Calculated properties

aminated monoclinic HfO$_2$(001) with 3.8 × 10¹⁴ cm⁻² bridging NH$_2$ and 3.8 × 10¹⁴ cm⁻² bridging OH, tricarbonyl(trimethylenemethane)ruthenium adsorbed, cell footprint 1.06 nm² by HSE06-D3(BJ)//r2SCAN+rVV10 (remark: not checked against measurements; a lower, reacted state exists; the slab has a lower form) -> molecular adsorption energy (negative if bound) -0.74 eV
W(110), with half a layer of O in threefold hollows (2×1), reaction Ru(tmm)(CO)3 → Ru(tmm)(CO)2* + CO* (Ru(tmm)(CO)3 = tricarbonyl(trimethylenemethane)ruthenium) at a full inhibitor layer of (dimethylamino)trimethylsilane (bound by SiMe3(NMe2) → SiC3H9* + C2H6N*; 1.2 per nm²), less one molecule per cell,, 1.70 nm² cell, gas at 10 Pa by transition-state theory on rev-vdW-DF2//r2SCAN+rVV10 (remark: not checked against measurements; from a constrained structure, not a true saddle; other bonds change too; the product can fall back, so it assumes a further step that takes 1 s; the top may be a constrained point on the way into the layer; with estimated vibrations) -> log10(net TOF / s⁻¹) at 150 °C, without competing reactions -11.1, log10(net TOF / s⁻¹) at 250 °C, without competing reactions -11.9, log10(net TOF / s⁻¹) at 350 °C, without competing reactions -12.5
α-cristobalite SiO2(101) with 4.9 NH2 per nm², reaction Mo(CO)6 → Mo(CO)5* + CO, 1.63 nm² cell by optB88-vdW//r2SCAN+rVV10 (remark: not checked against measurements; the slab has a lower form; the surface is metastable, as it has a lower form) -> final-state energy with products adsorbed, relative to reactants at infinite separation -0.22 eV, ΔE, separated reactants → separated products -0.10 eV, E$_{des}$ of the gaseous product 0.12 eV